DFT results

Compound; Symmetry; Case; Theory; Remark; Result
amorphous Si₃N₄ with 4.3 NH₂ and 4.3 NH per 100 Å² of surface; -; "reaction N-H* + Ru(EtCp)2 → N-Ru(EtCp)* + EtCpH (Ru(EtCp)2 = bis(ethylcyclopentadienyl)ruthenium) at a full inhibitor layer of butylamine (bound by BuNH2 → C4H11N*; 1.7 per nm²), less one molecule per cell,, surface cell area 1.16 nm², p = 10 Pa"; transition-state theory on ωB97M-V//r²SCAN+rVV10; "not checked against measurements; an unconfirmed saddle; its edge-sharing tetrahedra may be unusually reactive; one patch of a glass that a learned potential made; the slab has a lower form; with estimated vibrations"; "Arrhenius activation energy of the reaction from the adsorbed state (250 °C) 3.00 eV; log10 of the rate constant of the reaction from the adsorbed state in s⁻¹ (250 °C) -16.0; log10 of the reverse rate constant in s⁻¹ (250 °C) 8.8; log10 of the reaction probability per collision (250 °C) -23.8"
AlHI₂/Mo(110); -; -; detailed balance with unit sticking on RPBE//rev-vdW-DF2; "the same calculation in rev-vdW-DF2 missed its lab check on binding energies; a bond is so stretched that an adsorbate may be little more than its pieces; some starts fell apart, so it may be short-lived"; "log10 of the desorption rate constant in s⁻¹ (200 °C) -12.3; log10 of the desorption rate constant in s⁻¹ (300 °C) -7.2; log10 of the desorption rate constant in s⁻¹ (400 °C) -3.7"
dissociation of adsorbed CH₃NH into CH₃N* and H* on Si-terminated t-MoSi₂(112) (tetragonal); -; -; rev-vdW-DF2; this method missed its lab check; activation barrier from the adsorbed reactant 1.58 eV
bare Cu(111) surface; -; "reaction Hf(OtBu)4 → C16H35HfO4* + H* (by C-H scission; Hf(OtBu)4 = tetrakis(tert-butoxo)hafnium) at a full inhibitor layer of 3-hexyne (bound by hexyne → C6H9* + ½ H2; 2.7 per nm²), less one molecule per cell,, surface cell area 1.48 nm², p = 10 Pa"; transition-state theory on r²SCAN+rVV10; "not checked against measurements; assumes that the H is carried off; the inhibitors move aside, over an unknown barrier; with estimated vibrations"; "log10 of the net rate per site in s⁻¹, ignoring competing reactions (150 °C) -12.4; log10 of the net rate per site in s⁻¹, ignoring competing reactions (250 °C) -11.1; log10 of the net rate per site in s⁻¹, ignoring competing reactions (350 °C) -10.2"
a regular In-O bond near the interface of amorphous Al2O3 on amorphous InGaZnO4; -; 3.3 Å into the amorphous InGaZnO4 from interface 2, total charge 0, reaction: In-O + HF → In-F + H-O; HSE06 + transition-state theory with a kT/h prefactor; "one path at one site in one model; a higher saddle may be missing; more than one step, with one saddle converged; not checked against measurements"; "log10 of the zero-point-corrected reverse rate per second (at 125 °C) 3.6; log10 of the zero-point-corrected reverse rate per second (at 400 °C) 7.6"
ruthenium monosilicide; Pm-3m, No. 221; H interstitial, most favorable position, H surrounded by 2 Ru and 2 Si atoms; r2SCAN meta-GGA; rough, from a coarse k-mesh; relaxation volume 4.8 Å³
gas-phase dissociative ionization e⁻ + LuMe3 → LuMe2⁺ + CH3 + 2 e⁻; -; -; r²SCAN-D4//ωB97X-D3(BJ); not checked against measurements; thermochemical threshold energy at 0 K 8.59 eV
HfZrO4; Pc; La on Hf's site, polar orthorhombic phase, Hf and Zr in alternate (001) planes, charge -1, atom: Zr with 7 O at 2.02 to 2.35 Å, 3.7 Å from the defect; PBEsol ΔSCF on r²SCAN geometries; such values missed their lab check, which had only other elements; core-level Zr 3d binding-energy shift (relative to the perfect crystal) -0.30 eV
m-hafnium(IV) oxide; -; Ta interstitial, M_tot = 0 μ_B at q = +3, M_tot = 1 μ_B at q = +2; r2SCAN meta-GGA; "the spin is unsure; this method missed its lab check"; "transition level above valence band (+3/+2) 2.58 eV; transition level below conduction band (+3/+2) 2.01 eV"
reaction 2 Ni(tmeda)Cl2(g) + SiH4(g) → Ni2Si(s) + 2 tmeda(g) + 4 HCl(g); -; tmeda: tetramethylethylenediamine; optB88-vdW//rev-vdW-DF2; this method missed its lab check, putting depositions too far uphill; "electronic reaction energy 0.08 eV; reaction free energy with each gas at 1 bar (200 °C) -2.44 eV; reaction free energy with each gas at 1 bar (300 °C) -2.91 eV; reaction free energy with each gas at 1 bar (400 °C) -3.39 eV"
amorphous SiO2 with 4.1 OH per nm²; -; "C atom (in a molecule with no bond to the surface; bonded to 2 H and 2 C; one of 2 alike) of intact adsorbed BuPO3H2, coverage 0.69 per nm²"; r²SCAN on r²SCAN+rVV10 geometries; "one small patch, and a learned potential made the glass; the surface is metastable, as it has a lower form"; "Bader charge of C (ground state) 0.10 e; Bader charge of C (with the core hole, counting its charge) -1.10 e; adsorbate's gain of Bader electrons with the core hole (which overstates the charge transfer) 0.06; range of the initial-state C 1s shifts over the like atoms (highest less lowest) 0.26 eV"
4H-carborundum; -; H-P pair (Hᵢ–P_Si), h configuration on the Si sublattice, M(q = +1) = 1 μ_B, M(q = 0) = 0 μ_B, with the q = +1 state metastable; r2SCAN meta-GGA; "one charge is never the lowest (negative U); such energies were too low in their lab check"; "vertical emission energy if radiative (electron capture at charge +1) 1.59 eV; vertical photoionization energy (hole release from charge +1) 1.01 eV"